DFT results

monoclinic InGaZnO4 [P2/m, No. 10], rhenium incorporated on the gallium sublattice, cation-ordered structure, total magnetic moment 1 μB for q = +3 and 2 μB for q = +2 / HSE06 (remark: such values missed their lab check) / relaxation energy in charge state +3, from the equilibrium geometry of charge state +2: 0.97 eV / Huang–Rhys factor on the q = +3 potential energy surface, starting from the q = +2 structure: 23 / ħΩ (charge +3, +3/+2 configuration coordinate): 37 meV / relaxation energy in charge state +2, from the equilibrium geometry of charge state +3: 1.02 eV / Huang–Rhys factor on the q = +2 potential energy surface, starting from the q = +3 structure: 24 / ħΩ (charge +2, +3/+2 configuration coordinate): 37 meV
monoclinic HfO2, bismuth incorporated on the hafnium sublattice, N↑ − N↓ equivalent to 1 μB at q = 0 and 0 μB at q = -1 / HSE06 (remark: one charge is never the lowest (negative U); such values missed their lab check) / relaxation energy in charge state 0, from the equilibrium geometry of charge state -1: 0.88 eV / Huang–Rhys factor on the q = 0 potential energy surface, starting from the q = -1 structure: 15 / ħΩ (charge 0, 0/-1 configuration coordinate): 51 meV / relaxation energy in charge state -1, from the equilibrium geometry of charge state 0: 0.96 eV / Huang–Rhys factor on the q = -1 potential energy surface, starting from the q = 0 structure: 17 / ħΩ (charge -1, 0/-1 configuration coordinate): 52 meV